Computed values

[r²SCAN+rVV10] Sr4SeS3 (C2/m), absolute temperature 300 K: frequency below which heat is carried (50%) = 60 cm-1, frequency below which heat is carried (90%) = 124 cm-1
[r²SCAN+rVV10] YIn3Se4 (R-3m), at 300 K: frequency below which heat is carried (50%) = 48 cm-1, frequency below which heat is carried (90%) = 159 cm-1
[r²SCAN+rVV10] AuInSe2 (I-42m), absolute temperature 300 K: frequency below which heat is carried (50%) = 24 cm-1, frequency below which heat is carried (90%) = 55 cm-1
[r²SCAN+rVV10] Cs2NaBi (P6_3/mmc), absolute temperature 300 K: frequency below which heat is carried (50%) = 26 cm-1, frequency below which heat is carried (90%) = 54 cm-1
[r²SCAN+U] Mn3Al2Si3O12 garnet, absolute temperature 600 K: frequency below which heat is carried (50%) = 66 cm-1, frequency below which heat is carried (90%) = 412 cm-1
[r²SCAN] Mg3PdO2(BO3)2 (C2/m), at 300 K: frequency below which heat is carried (50%) = 121 cm-1, frequency below which heat is carried (90%) = 256 cm-1
[r²SCAN] Gd2ZnTiO6 (P21/c), at 600 K: frequency below which heat is carried (50%) = 52 cm-1, frequency below which heat is carried (90%) = 198 cm-1
[r²SCAN] GaAlTeO6 (P4_2nm), absolute temperature 600 K: frequency below which heat is carried (50%) = 98 cm-1, frequency below which heat is carried (90%) = 232 cm-1
[r²SCAN+rVV10] ScSbSe3 (R3m), absolute temperature 300 K: frequency below which heat is carried (50%) = 38 cm-1, frequency below which heat is carried (90%) = 96 cm-1
[r²SCAN] DyP5 (P21/m), at 300 K: frequency below which heat is carried (50%) = 52 cm-1, frequency below which heat is carried (90%) = 134 cm-1
[r²SCAN] Ba2CaTeO6 (Fm-3m), at 600 K: frequency below which heat is carried (50%) = 75 cm-1, frequency below which heat is carried (90%) = 281 cm-1
[r²SCAN+rVV10] Mg3In2Se6 (R3), absolute temperature 600 K: frequency below which heat is carried (50%) = 28 cm-1, frequency below which heat is carried (90%) = 75 cm-1
[r²SCAN+rVV10] Cs2AgTaS4 (Fddd), absolute temperature 300 K: frequency below which heat is carried (50%) = 25 cm-1, frequency below which heat is carried (90%) = 100 cm-1
[r²SCAN] MgZnO2 (Pna2_1), absolute temperature 600 K: frequency below which heat is carried (50%) = 70 cm-1, frequency below which heat is carried (90%) = 168 cm-1
[r²SCAN+U] Ca2BiMnO6 (Cmc2_1), absolute temperature 300 K: frequency below which heat is carried (50%) = 43 cm-1, frequency below which heat is carried (90%) = 325 cm-1
[r²SCAN+U] Ba7Cr(BO3)6 (P-1), absolute temperature 300 K: frequency below which heat is carried (50%) = 42 cm-1, frequency below which heat is carried (90%) = 126 cm-1